compound & symmetry & lab value & theory & result \\
\hline
rhombohedral mercury titanate & R$\bar{3}$c, No. 167 & - & DFT (r2SCAN) & density 8.62 g/cm3; formation energy ΔE$_{cp}$ relative to the most competing phases 73 meV atom⁻¹; cohesion energy 4.82 eV/atom \\
tetragonal Ba$_2$VF$_6$ & I4/mmm, No. 139 & - & r2SCAN+U & density 5.24 g/cm3; formation energy ΔE$_{cp}$ relative to the most competing phases 12 meV atom⁻¹ \\
N2S3Cl2 & P21 & - & r2SCAN+rVV10 & density 2.15 g/cm3; formation energy ΔE$_{cp}$ relative to the most competing phases 331 meV atom⁻¹; cohesion energy 2.90 eV/atom \\
monoclinic Be$_4$P$_2$O$_5$F$_8$ & C2, No. 5 & - & DFT (PBE) & density 1.40 g/cm3; formation energy ΔE$_{cp}$ relative to the most competing phases -9 meV atom⁻¹; cohesion energy 5.28 eV/atom \\
cubic CsRbTc$_2$I$_6$ & Fm$\bar{3}$m, No. 225 & - & r2SCAN+rVV10 & density 4.91 g/cm3; formation energy ΔE$_{cp}$ relative to the most competing phases 253 meV atom⁻¹; cohesion energy 2.98 eV/atom \\
rhombohedral barium cobaltite & R$\bar{3}$m, No. 166 & BaCoO3 (BaNiO3 type, P63/mmc): density 6.1 g/cm³ & DFT (r2SCAN) & density 6.52 g/cm3; formation energy ΔE$_{cp}$ relative to the most competing phases 65 meV atom⁻¹; cohesion energy 5.04 eV/atom; DOS at E$_F$ 0.42 per eV per atom \\
Li4AgI5 & R3m & - & r2SCAN+rVV10 & density 4.51 g/cm3; formation energy ΔE$_{cp}$ relative to the most competing phases 30 meV atom⁻¹; cohesion energy 2.81 eV/atom \\
C15 NaPt$_2$ & Fd$\bar{3}$m, No. 227 & - & DFT (r2SCAN) & density 12.98 g/cm3; cohesion energy 4.58 eV/atom; DOS at E$_F$ 0.35 per eV per atom \\